First-principles data

tetragonal Th-Ga compound ThGa2 (I41/amd, No. 141), (1 1 0) surface plane
functional: r²SCAN+rVV10
work function Φ: 3.80 eV

tetragonal barium beryllium germanide (BaBe2Ge2) (I4/mmm, No. 139), (1 0 3) surface plane
functional: GGA-PBE
work function Φ: 3.31 eV